Calculated properties

InYOSe2 (space group P4/nmm) by MS1 → ΔHf -1.85 eV/atom
Ni4Mn (space group Immm) by r²SCAN → minimum optical phonon frequency ω_min at the Γ point (imaginary modes negative) 134.1 cm^-1
Ca5SrTe6 (space group C2/m) by PBEsol → ΔHf -1.67 eV/atom
SnZn2SiSbP3 (space group P1) by HSE06 → calculated energy band gap 1.50 eV
Ca3CdO4 (space group Cmmm) by WC → calculated energy band gap 2.61 eV
chalcopyrite CuGaTe2 (space group I-42d), +1% uniaxial strain along [100] by PBEsol → volume 26.8 Å^3/atom
CdZnZrSc (space group I4/mmm), in the unit cell of YZrZnCd by r²SCAN → average nearest-neighbor distance 3.046 Å, average distance from the Sc site to its 14 nearest neighbors 3.257 Å
LiSe8 (space group C2) by r²SCAN → ΔHf -0.11 eV/atom
Ca4TeO3 (space group Pm-3m) by LAK (remark: doubtful: it includes the strain energy of another functional's geometry) → ΔHf -2.14 eV/atom
burnt lime, uniaxial strain ∥ [110]: +1.6% by TPSSh → calculated minimum vertical band gap 5.046 eV; vs experiment: unstrained CaO (NaCl type, Fm-3m): smallest direct gap = 6.88 eV (single crystal, 2 K, direct gap at X point)
KCs3I4 (space group Cmmm) by PBEsol → ΔHf -1.68 eV/atom
Al3V2 (space group C2/m), uniaxial [001] strain of +2%, laterally clamped by HSE06 → near-Fermi-level density of states (DOS, window half-width ≈ 0.2 eV) 0.225 states/eV per atom, strain energy Es 4.644 meV atom⁻¹, σ (uniaxial, tension positive) 5.118 GPa
SnGe3Se2Te2 (space group Cm) by r²SCAN → minimum optical phonon frequency ω_min at the Γ point (imaginary modes negative) 54.44 cm^-1
Co4NbTa3Ge4 (space group P-43m), uniaxial strain ∥ [110]: -0.5% by HSE06 → volume 14.9 Å^3/atom
silver indium disulfide (space group P-4m2) by MACE-MPA-0+D3(BJ) (machine-learned potential) (remark: without LO-TO splitting) → maximum zone-center phonon frequency (no LO-TO splitting) 285 cm^-1
carborundum (space group P42/mnm), uniaxial strain ∥ [100]: -2% by TASK → calculated energy band gap 2.89 eV; vs experiment: unstrained SiC (phase not stated): band gap = 3.25 eV